PBEsol gives HgZn4SSe4 (I-4m2) a harmonic average of the effective mass of holes over crystal directions of 0.183 m₀, a Voigt–Reuss–Hill shear modulus of 25.30 GPa, a Young's modulus (Voigt–Reuss–Hill average) of 67.11 GPa, a C11 of 104.9 GPa and a C12 of 33.49 GPa.

r²SCAN+rVV10 gives W (Fd3̄m, no. 227) (+2.25% biaxial strain in the (001) plane, other dimensions held) a computed energy gap of 0.0 eV. In the lab, unstrained W (phase not stated) shows a band gap of 0 eV (a metal, no gap).

SG4 gives Cs₂AuAs (Cmcm, no. 63) an average electron effective mass of 0.38 m₀.

PBE+U gives SrCu₃V₄O₁₂ (C2/m, no. 12) an E_f of -2.1 eV atom⁻¹.

PBEsol gives CrFe₂Ni₉ (P4/mmm, no. 123) a crystallographic density Dx of 9.015 g cm⁻³, a nearest-neighbor distance averaged over all atoms of 2.465 angstrom, a unit-cell parameter a of 3.486 angstrom, a c-axis lattice parameter of 10.49 angstrom and a ⟨d⟩ from the Fe site to its 12 NNs of 2.468 angstrom.

MS1 gives Zr₅Al₂Ge₃ (R3̄m, no. 166) a computed energy gap of 0.0 eV.

r²SCAN+rVV10 predicts that CoSn (C2/m, no. 12) has a volume per atom of 16 Å^3/atom.

r²SCAN+rVV10 predicts that YTiTa₂O₈ (P2, no. 3) (remark: doubtful: it includes the strain energy of another functional's geometry) has an E_f of -3.4 eV atom⁻¹.

HSE06 gives Mg₃Sn₃Se₄Te₂ (C2/m, no. 12) a computed energy gap of 0.0 eV.

PBEsol predicts that VNi₆Ge₆ (P6/mmm, no. 191) has a C13 of 112.3 GPa, a C33 of 376.0 GPa, a C44 of 77.96 GPa, a maximum local spin moment of 1.418 μ_B, a Hill-averaged Poisson ratio of 0.300 and a polycrystalline longitudinal sound velocity of 5.699 km/s.

rVV10 predicts that Hf2MnSe3S3 (Cm) (remark: without LO-TO splitting) has a highest phonon wavenumber at q = 0 (without LO–TO splitting) of 313 cm^-1.

r2SCAN predicts that Hf₂ZrO (Cc, no. 9) (+1% biaxial strain in the (001) plane) has a distance from oxygen to the furthest atom in its first coordination sphere of 2.284 angstrom and an out-of-plane strain normal to (001) of -0.691 %.

PET-MAD-S 1.6 (machine-learned potential) predicts that Ag₃Zn₂F₇ (I4/mmm, no. 139) (at 4 GPa) has a volume per atom of 13 Å^3/atom.

r2SCAN gives La2FeCdO6 (R-3) a net magnetization of 0.4 μ_B/atom.

PET-OMat-S (machine-learned potential) predicts that Ti₂NbAl₅ (I4/mmm, no. 139) has an E_f of -0.4 eV atom⁻¹.

mBEEF gives Ca₂MoRuO₆ (C2/m, no. 12) an E_f of -2.3 eV atom⁻¹.